ordered GeTe₀.₂₅Se₀.₇₅ (Pmn2₁, no. 31), point defect P_Se / the study of a defect (r2SCAN+rVV10, against HSE06's band edges) / defect formation enthalpy at mid-gap EF under the growth conditions most favourable to the defect: 0.16 eV
Ag₂CdSe₃SiTe (Cm, no. 8), point defect Pdᵢ / the study of a defect (r2SCAN+rVV10, against HSE06's band edges) / defect formation enthalpy at mid-gap EF under the growth conditions most favourable to the defect: 1.09 eV / energy to form the interstitial from its elemental reservoir at a mid-gap Fermi level: 0.39 eV
β-As2Te3 (R-3m), interstitial Cu / the study of a defect (r2SCAN+rVV10, against HSE06's band edges) / defect formation enthalpy at mid-gap EF under the growth conditions most favourable to the defect: 0.73 eV / energy to form the interstitial from its elemental reservoir at a mid-gap Fermi level: 0.59 eV
Bi₂O₅Zr (Pnma, no. 62), point defect Nᵢ / the study of a defect (r2SCAN, against HSE06's band edges) / defect formation enthalpy at mid-gap EF under the growth conditions most favourable to the defect: 4.74 eV / energy to form the interstitial from its elemental reservoir at a mid-gap Fermi level: 3.71 eV
Nb₃O₂₄Sc₁₁ (P1, no. 1), point defect Mn_Sc / the study of a defect (r2SCAN, against HSE06's band edges) / defect formation enthalpy at mid-gap EF under the growth conditions most favourable to the defect: 0.35 eV
magnesium dimolybdate (MgMo₂O₇) (P2₁/c, no. 14), point defect Li_Mg / the study of a defect (r2SCAN, against HSE06's band edges, with one trapped carrier's self-interaction removed) / defect formation enthalpy at mid-gap EF under the growth conditions most favourable to the defect: 1.30 eV
C₄F₁₂P₂ (P-1, no. 2), point defect Hᵢ / the study of a defect (r2SCAN+rVV10, against HSE06's band edges) / defect formation enthalpy at mid-gap EF under the growth conditions most favourable to the defect: 1.09 eV
aluminum monosulfide (AlS) (R3m, no. 160), point defect Clᵢ / the study of a defect (r2SCAN+rVV10, against HSE06's band edges) / defect formation enthalpy at mid-gap EF under the growth conditions most favourable to the defect: 0.82 eV / energy to form the interstitial from its elemental reservoir at a mid-gap Fermi level: -1.65 eV
Mg2TeSe (R3m), As on Se's site / the study of a defect (r2SCAN+rVV10, against HSE06's band edges, with one trapped carrier's self-interaction removed) / defect formation enthalpy at mid-gap EF under the growth conditions most favourable to the defect: 0.62 eV
MgHfN2 (I41/amd), Sn on Hf's site / the study of a defect (r2SCAN, against HSE06's band edges) / defect formation enthalpy at mid-gap EF under the growth conditions most favourable to the defect: 1.74 eV
monoclinic gallium(III) oxide, point defect Ca_Ga / the study of a defect (r2SCAN, against HSE06's band edges, with one trapped carrier's self-interaction removed) / defect formation enthalpy at mid-gap EF under the growth conditions most favourable to the defect: 1.88 eV
Sb8Se3S9 (P-1), interstitial C / the study of a defect (r2SCAN+rVV10, against HSE06's band edges) / defect formation enthalpy at mid-gap EF under the growth conditions most favourable to the defect: 3.04 eV / energy to form the interstitial from its elemental reservoir at a mid-gap Fermi level: 3.04 eV
Ba₂O₅Y₂ (C2/m, no. 12), point defect Na_Y / the study of a defect (r2SCAN, against HSE06's band edges, with one trapped carrier's self-interaction removed) / defect formation enthalpy at mid-gap EF under the growth conditions most favourable to the defect: 0.00 eV
zinc diazide (P21/c), K dopant on a Zn site / the study of a defect (r2SCAN+rVV10, against HSE06's band edges, with one trapped carrier's self-interaction removed) / defect formation enthalpy at mid-gap EF under the growth conditions most favourable to the defect: 0.41 eV
Ag₆GeO₈S (I4₁/amd, no. 141), point defect Bi_Ge / the study of a defect (r2SCAN, against HSE06's band edges) / defect formation enthalpy at mid-gap EF under the growth conditions most favourable to the defect: 2.44 eV / formation energy of the defect on its preferred site (Fermi level at midgap, most favourable chemical potentials): 2.44 eV
Mg₂O₃Sr (Immm, no. 71), point defect Niᵢ / the study of a defect (r2SCAN, against HSE06's band edges) / defect formation enthalpy at mid-gap EF under the growth conditions most favourable to the defect: 3.07 eV / energy to form the interstitial from its elemental reservoir at a mid-gap Fermi level: 3.07 eV
Zr3TiO8 (I-42m), interstitial Co / the study of a defect (r2SCAN, against HSE06's band edges) / defect formation enthalpy at mid-gap EF under the growth conditions most favourable to the defect: 1.21 eV / energy to form the interstitial from its elemental reservoir at a mid-gap Fermi level: 1.21 eV
ordered Hf₀.₂₅Ti₀.₇₅O₂ (P2/c, no. 13), point defect Ni_Ti / the study of a defect (r2SCAN, against HSE06's band edges) / defect formation enthalpy at mid-gap EF under the growth conditions most favourable to the defect: 1.03 eV / formation energy of the defect on its preferred site (Fermi level at midgap, most favourable chemical potentials): 0.72 eV
tetradymite-type Bi2Te2Se (R-3m), interstitial Pd / the study of a defect (r2SCAN+rVV10, against HSE06's band edges) / defect formation enthalpy at mid-gap EF under the growth conditions most favourable to the defect: 0.95 eV / energy to form the interstitial from its elemental reservoir at a mid-gap Fermi level: 0.47 eV
ordered CdSe₀.₈S₀.₂ (P3m1, no. 156), point defect Bi_S / the study of a defect (r2SCAN+rVV10, against HSE06's band edges) / defect formation enthalpy at mid-gap EF under the growth conditions most favourable to the defect: 1.35 eV
cubic cadmium telluride (F-43m, no. 216), point defect Brᵢ / the study of a defect (r2SCAN, against HSE06's band edges) / defect formation enthalpy at mid-gap EF under the growth conditions most favourable to the defect: 1.89 eV / energy to form the interstitial from its elemental reservoir at a mid-gap Fermi level: 0.81 eV
GaAlAsP (R3m), Pd on Al's site / the study of a defect (r2SCAN, against HSE06's band edges) / defect formation enthalpy at mid-gap EF under the growth conditions most favourable to the defect: 2.21 eV
As₄Cd₂Ge (Pnma, no. 62), point defect Arᵢ / the study of a defect (r2SCAN, against HSE06's band edges) / defect formation enthalpy at mid-gap EF under the growth conditions most favourable to the defect: 2.61 eV / energy to form the interstitial from its elemental reservoir at a mid-gap Fermi level: 2.61 eV
BeP2 (C2/c), Mn on P's site / the study of a defect (r2SCAN, against HSE06's band edges) / defect formation enthalpy at mid-gap EF under the growth conditions most favourable to the defect: 2.70 eV
wurtzite zinc oxide (P6₃mc, no. 186), point defect Naᵢ / the study of a defect (r2SCAN, against HSE06's band edges) / defect formation enthalpy at mid-gap EF under the growth conditions most favourable to the defect: 0.51 eV / energy to form the interstitial from its elemental reservoir at a mid-gap Fermi level: -0.15 eV
Ca4Bi2O (I4/mmm), interstitial H / the study of a defect (r2SCAN+rVV10, against HSE06's band edges) / defect formation enthalpy at mid-gap EF under the growth conditions most favourable to the defect: 1.27 eV
Cu₃S₂Se₂V (Cmm2, no. 35), point defect Ni_Cu / the study of a defect (r2SCAN, against HSE06's band edges) / defect formation enthalpy at mid-gap EF under the growth conditions most favourable to the defect: 0.20 eV
Bi₃Se₆Tb (P2₁/m, no. 11), point defect Hᵢ / the study of a defect (r2SCAN+rVV10, against HSE06's band edges) / defect formation enthalpy at mid-gap EF under the growth conditions most favourable to the defect: 1.45 eV / defect formation energy of interstitial hydrogen in the +1 charge state for EF at the top of the valence band: 0.76 eV
pre-perovskite PTO (I4/m, no. 87), point defect Mn_Ti / the study of a defect (r2SCAN, against HSE06's band edges) / defect formation enthalpy at mid-gap EF under the growth conditions most favourable to the defect: 0.33 eV
orthorhombic O₅TiY₂, point defect Niᵢ / the study of a defect (r2SCAN, against HSE06's band edges) / defect formation enthalpy at mid-gap EF under the growth conditions most favourable to the defect: 1.59 eV / energy to form the interstitial from its elemental reservoir at a mid-gap Fermi level: 1.59 eV
ordered CdTe₀.₅Se₀.₂₅S₀.₂₅ (I-42m, no. 121), point defect Fᵢ / the study of a defect (r2SCAN+rVV10, against HSE06's band edges) / defect formation enthalpy at mid-gap EF under the growth conditions most favourable to the defect: 0.46 eV / energy to form the interstitial from its elemental reservoir at a mid-gap Fermi level: -2.82 eV
AsBePSn (Cc, no. 9), vanadium at the Sn position / the study of a defect (r2SCAN, against HSE06's band edges) / defect formation enthalpy at mid-gap EF under the growth conditions most favourable to the defect: 1.63 eV